Simulation summary

Q: What does HSE06 with spin–orbit coupling give for conduction electrons in In2Sn3S7 (P21/m, monoclinic)?
A: The absolute Seebeck coefficient S(T = 900 K) at doping level N = 1e+18 cm⁻³ is -572 uV/K, the absolute Seebeck coefficient S(T = 900 K) at doping level N = 1e+19 cm⁻³ is -475 uV/K, the absolute Seebeck coefficient S(T = 900 K) at doping level N = 1e+20 cm⁻³ is -281 uV/K and the absolute Seebeck coefficient S(T = 900 K) at doping level N = 1e+21 cm⁻³ is -100 uV/K.

Task: estimate the r2SCAN result for Cu2CdGeSe2S2 (C2, monoclinic) (remark: signs depend on the cell's orientation).
Answer: piezoelectric strain tensor component d14 -0.5 pC/N, piezoelectric strain tensor component d16 2.8 pC/N, piezoelectric strain tensor component d21 1.9 pC/N, piezoelectric strain tensor component d22 0.7 pC/N, piezoelectric strain tensor component d23 -2.5 pC/N and piezoelectric strain tensor component d25 -1.3 pC/N

Q: What does r2SCAN with spin–orbit coupling give for electrons in La4Ge3 (I-43d) (remark: The undoped crystal's own electrons and holes change the coefficient by 10 μV/K or more up to 10²⁰ per cm³ at 300 K, up to 10²⁰ at 600 K and up to 10²¹ at 900 K, and the second set's often at heavier doping and lower temperature too. Those values, of which some even have their sign reversed, hang on the overlap, and on giving electrons and holes the same relaxation time. r2SCAN can close a real gap. HSE06 gives these bands no gap)?
A: The absolute Seebeck coefficient S(T = 600 K) at doping level N = 1e+18 cm⁻³ is 37 uV/K, the absolute Seebeck coefficient S(T = 600 K) at doping level N = 1e+19 cm⁻³ is 25 uV/K, the absolute Seebeck coefficient S(T = 600 K) at doping level N = 1e+20 cm⁻³ is -70 uV/K and the absolute Seebeck coefficient S(T = 600 K) at doping level N = 1e+21 cm⁻³ is -121 uV/K.

Task: estimate the r2SCAN+rVV10 result for Ba6TeS4 (Cmcm) (at 300 K).
Answer: median phonon mean free path for heat conduction 23 nm, median speed of heat-carrying phonons 1.5 km/s and κ-weighted median phonon relaxation time 17 ps